Simulation summary

r²SCAN+rVV10 predicts that P4/mmm FePd(001) on F-43m BeS(110) has a minimum distance across the interface d_min of 2.26 Å and an interface dipole of -0.118 eV.
r²SCAN+rVV10 with HSE06 band edges predicts that the TiW(111) [bcc (111)]/Cs2TeBr6(111) interface (remark: this method failed a lab check: a barrier's change between two metals on one substrate) has an n-SBH of 0.413 eV and a p-SBH of 2.02 eV.